Computed values

crystal & symmetry & case & method & remark & result \\
\hline
CuV2S4 & P3m1 & - & r2SCAN+rVV10 & - & maximum atomic magnetic moment μ_max 0.69 Bohr magnetons; magnetisation μ_0M 0.00 T; unsigned degree of spin polarisation at E_F 0.00 %; energy of the lowest non-ferromagnetic order relative to the ferromagnetic state -16 meV per magnetic atom \\
monoclinic Ag4In3Sb(SeO4)8 (10-1) & C2/m, No. 12 & - & DFT (r2SCAN) & - & E_surf 0.33 J/m2 \\
monoclinic Ti5TaC3 & C2/m, No. 12 & - & DFT (r2SCAN) & - & K_0 153 GPa \\
Te2O3F2 & P-1 & - & r2SCAN+D4 & - & shear modulus 23 GPa; Young's modulus 54 GPa \\
tetragonal Cd3BeSe4 & I-42m, No. 121 & - & HSE06+D3 & - & theoretical E_gap 2.16 eV \\
tetragonal Ti2VMo2 & I4/mmm, No. 139 & - & DFT (r2SCAN) & - & cell volume per atom 15.6 Å^3/atom \\
Ba6CuAg & P-31c & - & DFT (r2SCAN) & - & cell volume per atom 53.9 Å^3/atom \\
tetragonal Pt2Ge & I4/mmm, No. 139 & - & DFT (r2SCAN) & - & cell volume per atom 16.6 Å^3/atom \\
GdNi2Sn & Pmma & - & DFT (r2SCAN) & the magnetic order is undecided & maximum atomic magnetic moment μ_max 7.03 Bohr magnetons; magnetisation μ_0M 1.15 T; unsigned degree of spin polarisation at E_F 8 %; energy of the lowest non-ferromagnetic order relative to the ferromagnetic state 4 meV per magnetic atom \\
trigonal BiAlTeO6 (0001) & P-31c, No. 163 & - & r2SCAN+rVV10 & - & E_surf 1.01 J/m2 \\
K2HgSnTe4 & I-42m & start: r²SCAN & GW (G0W0@r2SCAN) & - & theoretical E_gap 1.41 eV \\
triclinic ordered In0.5Ga1.5O3 & P-1, No. 2 & Cl interstitial & the study of a defect (r2SCAN, against HSE06's band edges) & - & defect formation energy at mid-gap under the most favorable growth conditions 4.10 eV; interstitial formation energy at mid-gap (elemental reference) 2.90 eV \\